At the DFT (PBEsol) level, Nb diffusion along the Σ7 (321)[-111] symmetric tilt grain boundary in bcc Mo (remark: the same calculation in r2SCAN missed its lab check) shows an activation energy Q for diffusion parallel to [-111], incl. any defect formation of 3.08 eV and an activation energy Q for diffusion parallel to [1-45], incl. any defect formation of 3.61 eV.
At the r2SCAN molecular dynamics level, the recoil ejection of ZrF from the surface of fluorinated m-ZrO2(-111) (18.0 F/nm²) (ZrF with its bridging ligands kicked collectively along the outward normal, 3 Zr–O + 3 Zr–F + 1 F–Zr bonds to the surface, Zr depth 2.30 Å below the top atom, cell area 1.33 nm², 0 K) (remark: not checked against measurements; may be off, as the trajectory didn't conserve energy well) shows an estimated residual outward kinetic energy of ZrF2O after escape, for a recoil energy of 17.5 eV of 0.41 eV.
At the HSE06 ΔSCF on r2SCAN geometries level, an O atom (neighbours In at 2.07 Å (which has 5 O), In at 2.12 Å (5 O), In at 2.18 Å (6 O), In at 2.22 Å (6 O)) in amorphous In-Ga-Zn oxide (In:Ga:Zn = 10:1:1) (defect-free, quenched sample 6) (remark: not checked against measurements; a learned potential made the glass) shows an O 1s core-level binding energy shift relative to the O average in the defect-free film of 0.14 eV.
At the ωB97M-V//ωB97X-D3(BJ) level, the gas-phase protolysis MnCp2 + HI → MnCpI + CpH (remark: this method missed its lab check on transition metals' reaction enthalpies; a ground state's spin is unsure) shows a molar reaction enthalpy ΔrH at T = 298 K of -63.2 kJ mol⁻¹, a ΔG_rxn (100 °C, 1 bar) of -68.9 kJ mol⁻¹, a ΔG_rxn (200 °C, 1 bar) of -70.7 kJ mol⁻¹, a ΔG_rxn (300 °C, 1 bar) of -72.4 kJ mol⁻¹ and a ΔG_rxn (400 °C, 1 bar) of -74.0 kJ mol⁻¹.
At the DFT (r2SCAN) level, tungsten on the hafnium site in polar orthorhombic HfO2 (Pca21, orthorhombic) (total spin moment of 2 μB in the 0 charge state and 3 μB in the -1 charge state) (remark: from an extrapolated curve; such values missed their lab check) shows an E_rel (q = -1, from the q = 0 geometry) of 1.19 eV and a Huang-Rhys parameter for charge state -1, from the relaxed geometry of charge state 0 of 48.
According to DFT (PBEsol), the band of the Si-O stretch of O bonded to Al and Si (mixed with the Al-O stretch of O bonded to Al and Si; one mode per cell) at the reacting site before the step Al-O-H* + HfCl4 → Al-O-HfCl3* + HCl (earlier: AlMe3 monomer binds at O-H and loses Me as CH4, then H2O replaces the grafted group's Me with OH, releasing CH4 (twice)) on α-cristobalite SiO2(101) with a single-silanol density of 4.9 nm⁻² (A_cell = 1.6 nm²) (remark: not checked against measurements; rough, from few k-points) has a per-cell infrared absorption intensity summed over x and y in the surface plane of 240 km/mol.
At the r2SCAN + one-dimensional multiphonon theory with HSE06 coupling level, lithium on the gallium site in GaP (total spin moment of 1 μB in the -1 charge state and 0 μB in the -2 charge state) (remark: depends on the cell's size; from an extrapolated curve; other routes probably dominate; such values missed their lab check badly, and real capture can be far faster) shows a direct NMP hole capture cross section, 300 K, charge state -2 of 6.7e-16 cm².
According to r2SCAN ΔSCF on r2SCAN+rVV10 geometries, an F atom (in ClF; bonded to Cl) of reacted ClF3 (split into ClF2 (on Ru) and F (on Ru)) on H-covered Ru(0001) (θ = 1 ML, fcc sites) (0.99 nm⁻² coverage) (remark: not checked against measurements; other products may be lower) has a ΔEB(F 1s) + Φ(adsorbate-free surface), relative to the average over 3 F bonded to Cl in gaseous ClF3 of -4.94 eV, an initial-state part of the F 1s shift (relative to F bonded to Cl in gaseous ClF3, a mean over 3 such atoms, after adding the adsorbate-free surface's work function) of -1.47 eV and a final-state (screening) part of the F 1s shift (relative to F bonded to Cl in gaseous ClF3, a mean over 3 such atoms, after adding the adsorbate-free surface's work function) of -3.47 eV.